Within optB88-vdW//rev-vdW-DF2, CH2C(CH2)N adsorbed on Ni/Si-terminated NiSi(111) (remark: the same calculation in rev-vdW-DF2 missed its lab check; the surface itself rearranges) is found to have a formation energy (against CH4(g), NH3(g) and H2(g)) of 1.95 eV.
Within r2SCAN+rVV10//rev-vdW-DF2, SiH3SiHSiH3 adsorbed on Si-terminated CoSi2(111) precovered with 6.3 CH2CHCH2 per nm² (1.12 nm² cell) (remark: the same calculation in rev-vdW-DF2 missed its lab check on clean surfaces; the surface itself rearranges; an adsorbed state may be short-lived; the search may have missed a lower arrangement of the layer) is found to have a formation energy (against SiH4(g) and H2(g)) of 1.11 eV.
interstitial H2 in a-InGaZnO with In:Ga:Zn = 3:2:1 (avg. of sites next to voids, E_C − E_F = 0, ref. H2(g)) was studied in DD-PBE0 (remark: a learned potential made the glass; not checked against measurements), where its formation energy (charge 0, where H2 stays whole) equals 0.27 eV.
the surface ring cyclo[CH(SiI2)CHCHCHCH] on Si-terminated IrSi(011) (in the setting with b < a < c) was studied in RPBE//rev-vdW-DF2 (remark: the same calculation in rev-vdW-DF2 missed its lab check; some starts fell apart, so it may be short-lived), where its formation energy (against HI(g), SiH4(g), CH4(g) and H2(g)) equals 4.21 eV.
CH3CNHCH2 adsorbed on the Rh(111) surface was studied in r2SCAN+rVV10//rev-vdW-DF2 (remark: the same calculation in rev-vdW-DF2 missed its lab check; the slab's lower magnetic state isn't used), where its formation energy (against CH4(g), NH3(g) and H2(g)) equals 2.37 eV.
Within rev-vdW-DF2, Ru(cymene) adsorbed on Ru(10-11) (cymene: p-cymene) (remark: this method missed its lab check) is found to have a formation energy (against Ru(s), CH4(g) and H2(g)) of 6.75 eV.
adsorbed SiCl2N(CH3)2 on the Si termination of C49-TiSi2(021) (indexed with a < c < b) was studied in RPBE//rev-vdW-DF2 (remark: the same calculation in rev-vdW-DF2 missed its lab check), where its formation energy (against CH4(g), NH3(g), SiH4(g), HCl(g) and H2(g)) equals 0.66 eV.
substitutional N on the O site in amorphous In-Zn-O (In:Zn = 1:2) (O site with initial bond lengths O–Zn 1.92, 1.99, 2.08 Å and O–In 2.10 Å, Fermi level at the CBM, chemical potentials from ½N2 and ½O2) was studied in HSE (remark: a learned potential made the glass; not checked against measurements, and a related check on crystals missed; one site in one model), where its formation energy (charge +1) equals 4.65 eV and its formation energy (charge -1) equals 3.87 eV.